First-principles data

Compound, Symmetry, System, Functional, Remark, Result
4H-SiC, P63mc, "Li on C's site, 4H polytype, quasi-cubic (k) C site, charge +3, Li relaxed off the site, like an interstitial beside a vacancy, no free-carrier scattering, 1e20 defects/cm³, averaged over directions", PBEsol (partly with r2SCAN force constants) + T-matrix and Boltzmann transport, "the same calculation in r2SCAN missed its lab check on dopants that give free carriers; from a small supercell, whose images affect the defect strongly", κ_lat at room temperature with the defects modeled as pure mass disorder 420 W/m-K
interstitial H near the interface of amorphous Al2O3 on amorphous In3GaZn2O8, -, "2.3 Å into the amorphous Al2O3 from interface 1, bonded to 1 O at charge +1, bonded to 1 Ga + 1 In at charge -1, Fermi level at the VBM of amorphous In3GaZn2O8, against H2 molecules", r2SCAN, one site in one model; its depth differs with its charge; not checked against measurements, defect formation energy E_f for q = -1 2.73 eV
clean W(110), -, "reaction [C2H5O]* + Hf(MeCp)2Me(OMe) → Me* + [C2H5O]Hf(MeCp)2(OMe) (Hf(MeCp)2Me(OMe) = methoxo(methyl)bis(methylcyclopentadienyl)hafnium) at a full inhibitor layer of ethanol (bound by EtOH → C2H5O* + ½ H2; 6.7 per nm²), 1.48 nm² cell", r2SCAN+rVV10, not checked against measurements; the separated products may be too high, reaction energy between isolated reactants and isolated products 0.03 eV
diamond cubic Si, Fd-3m, "S on Si's site next to interstitial F, in its lowest form at each charge", DD-r2SCAN, -, "E(+/0) - E_VBM 1.00 eV; linear pressure coefficient of ε(+1/0) − E_VBM -12 meV/GPa; d(EC − ET)/dp, +1/0 level -5 meV/GPa"